When B on Si's site in VSi2 (P6222) is calculated with GGA-PBEsol (remark: not checked against measurements), the formation energy relative to the most stable B site in the extreme Si-rich limit, where a native defect has zero formation energy is 1.19 eV.
We ran r²SCAN on off-center B on Mo's site in MoSi2 (I4/mmm) (remark: not checked against measurements; only metastable, as the same atoms are lower as a pair) and found that its formation energy relative to the most stable B site in the extreme Si-rich limit, where a native defect has zero formation energy is 0.69 eV.